{"formula": "a-InGaZnO4 (low density, 5.53 g/cc)", "case": "Zn atom (bonded to 3 O and 1 H; to 4 O without the defect; 1.78 Å from the defect) at an O vacancy holding one H (charge +1; as H on metal; the missing O was bonded to 1 Ga and 3 Zn; nearest metals Ga at 1.9 Å, Zn at 2.1 Å, Zn at 2.7 Å, Zn at 3.3 Å and Zn at 3.4 Å)", "xc": "HSE06 on r2SCAN geometries", "remark": "such values missed their lab check; a learned potential made the glass", "⁶⁷Zn C_Q [MHz]": 29.0}